Computed values

Within revTPSS, BGaNi3Tb (P6/mmm, no. 191) is found to have a crystallographic density Dx of 9.09 g/cm³ and a DOS at the Fermi level of 0.68 per eV per atom.

Within r2SCAN meta-GGA, gallium orthotantalate (GaTaO4) (I4_1md, no. 109) is found to have a crystallographic density Dx of 8.03 g/cm³ and a cohesive energy per atom of 6.34 eV atom⁻¹.